Formula, Symmetry, Case, Theory, Remark, Result
V2NbCu3, P4/mmm, on the lattice of V2NbIr3, hybrid DFT (HSE06), -, bulk modulus 130 GPa
Ag3Au3In2, #5, -, DFT (r2SCAN), doubtful, density of states within about 0.4 eV of the Fermi level 0.307 states/eV per atom